Sn<sub>2</sub>YTe<sub>4</sub> [No. 63] was studied in r²SCAN+rVV10, where its permittivity at 633 nm (ε1) equals 15 and its permittivity at 633 nm (ε2) equals 22.